Computed values

AM05 predicts that Sr$_2$ZrTiO$_6$ (C2/m, no. 12) has a theoretical minimum direct band gap of 2.699 eV.
r²SCAN+D3(BJ) gives Y2GeBr2 (R-3m) a theoretical minimum direct band gap of 0.805 eV.
r²SCAN+SOC predicts that In$_4$AlAs$_5$ (Imm2, no. 44) has a theoretical minimum direct band gap of 0.400 eV.
rVV10 gives W$_3$MoSe$_8$ (P$\bar{6}$m2, no. 187) a theoretical minimum direct band gap of 1.143 eV.
HSE predicts that GaSb2O4Br (P4/mmm) (on the lattice of InSb2O4Br) has a theoretical minimum direct band gap of 2.473 eV and an optical transition energy (median) of 6.757 eV.
HSE gives Ba$_2$AlTaO$_6$ (Fm$\bar{3}$m, no. 225) (+1% uniaxial deformation along [001]) a theoretical minimum direct band gap of 4.733 eV.
DD-PBE0 gives ScZnAlO$_4$ (Imma, no. 74) a theoretical minimum direct band gap of 6.096 eV.
B1WC gives HgZn$_3$SeTe$_3$ (P3m1, no. 156) a theoretical minimum direct band gap of 0.725 eV.